Calculations on α-Ga2O3 (R-3c) with Hf at 3.12% of the Ga positions and a dopant density of 1.3 × 10²¹ /cm³ (periodic array of neutral dopants, at the undoped r2SCAN lattice, no spin-orbit coupling) with LAK on r2SCAN geometries (remark: the same calculation in HSE06 missed its lab check) yield a calculated doping-induced band gap change between the host-like band edges of 0.110 eV. Calculations on Li-doped ZnSe (F-43m, 6.9×10²⁰ cm⁻³, 3.12% of Zn sites substituted) (periodic array of neutral dopants, at the undoped r2SCAN lattice, no spin-orbit coupling) with LAK on r2SCAN geometries (remark: the same calculation in HSE06 missed its lab check) yield a calculated doping-induced band gap change between the host-like band edges of 0.051 eV. With DFT-r2SCAN, we obtain for heavily Cd-doped GaAlAs2 (P-4m2) with 6.25% substitution on the Ga sublattice (6.8×10²⁰ cm⁻³) (ordered alloy, periodic array of neutral dopants, at the undoped r2SCAN lattice, no spin-orbit coupling) (remark: the same calculation in HSE06 missed its lab check) a calculated doping-induced band gap change between the host-like band edges of -0.035 eV. Calculations on InGaZnO4 (R3m) with Sc on 6.25% of the Ga sites (7.7×10²⁰ cm⁻³) (crystal with Ga and Zn in separate layers, periodic array of neutral dopants, at the undoped r2SCAN lattice, no spin-orbit coupling) with LAK on r2SCAN geometries (remark: the same calculation in HSE06 missed its lab check) yield a calculated doping-induced band gap change between the host-like band edges of 0.075 eV. Calculations on α-Ga2O3 (R-3c) with W at 6.25% of the Ga positions and a dopant density of 2.6 × 10²¹ /cm³ (periodic array of neutral dopants, at the undoped r2SCAN lattice, no spin-orbit coupling) with HSE06 on r2SCAN geometries (remark: not checked against measurements; other states lie between the host-like edges) yield a calculated doping-induced band gap change between the host-like band edges of 0.261 eV and a calculated Eg between filled and empty bands (doped supercell, sampled k-points) of 0.994 eV. Calculations on GaAs (F-43m) with F on 3.12% of the As sites (6.9×10²⁰ cm⁻³) (periodic array of neutral dopants, at the undoped r2SCAN lattice, site symmetry mm2, no spin-orbit coupling) with DFT-r2SCAN (remark: not checked against measurements; other states lie between the host-like edges) yield a calculated doping-induced band gap change between the host-like band edges of 0.213 eV. Calculations on Ge-doped AlSb (F-43m, 5.4×10²⁰ cm⁻³, 3.12% of Al sites substituted) (periodic array of neutral dopants, at the undoped r2SCAN+rVV10 lattice, no spin-orbit coupling) with LAK on r2SCAN geometries (remark: not checked against measurements) yield a calculated doping-induced band gap change between the host-like band edges of 0.029 eV. Calculations on GaP (F-43m) with Se on 1.56% of the P sites (3.9×10²⁰ cm⁻³) (periodic array of neutral dopants, at the undoped r2SCAN lattice, no spin-orbit coupling) with TASK on r2SCAN geometries (remark: the same calculation in HSE06 missed its lab check) yield a calculated doping-induced band gap change between the host-like band edges of -0.018 eV. With DFT-r2SCAN, we obtain for S-doped AlP (F-43m, 3.8×10²⁰ cm⁻³, 1.56% of P sites substituted) (periodic array of neutral dopants, at the undoped r2SCAN lattice, no spin-orbit coupling) (remark: the same calculation in HSE06 missed its lab check) a calculated doping-induced band gap change between the host-like band edges of -0.006 eV. With TASK on r2SCAN geometries, we obtain for rutile GeO2 (P42/mnm) doped with F on 2.08% of the O sites (1.5×10²¹ cm⁻³) (periodic array of neutral dopants, at the undoped r2SCAN lattice, no spin-orbit coupling) (remark: the same calculation in HSE06 missed its lab check) a calculated doping-induced band gap change between the host-like band edges of -0.074 eV.